Computed values

When V<sub>O</sub>–Si<sub>Hf</sub> in baddeleyite-type HfO<sub>2</sub> (charge state +2, on 3-fold and 4-fold coordinated O sites, C1 symmetry) is calculated with RPBE at r2SCAN's lattice, the mean distance from Si to 4 O neighbours (for the defect's Si) is 1.697 Å.

When O<sub>i</sub>–Si<sub>Ga</sub> in monoclinic InGaZnO<sub>4</sub> (space group P2/m) (C1-symmetry configuration with q = -1, row-wise Ga–Zn order) is calculated with HSE06 at r2SCAN's lattice, the mean distance from Si to 4 O neighbours (for the defect's Si) is 1.690 Å and the bond length O-Si (the 2nd shortest at the defect) is 1.692 Å.